Calculations on C substituting for N (next to 3 Si) in Ge3Si3N8 in R3 (1 in 16) with DFT-PBE (remark: doubtful: it includes the strain energy of another functional's geometry) yield a substitution energy of 2.44 eV.

Calculations on Br_O (site 3 of 5) in As1 O7 V1 Zn2 in No. 8 (1 in 21) with DFT-PBEsol yield a substitution energy of 3.02 eV.

With PET-OMat-S (machine-learned potential), we obtain for Li_Mg in B4 Fe1 Mg1 in No. 191 (1 in 4) a substitution energy of 0.02 eV.

Calculations on Ga_Pb in Pb1 Sn1 Ta6 in No. 200 (1 in 4) with PET-MAD-S 1.6 (machine-learned potential) yield a substitution energy of -1.42 eV.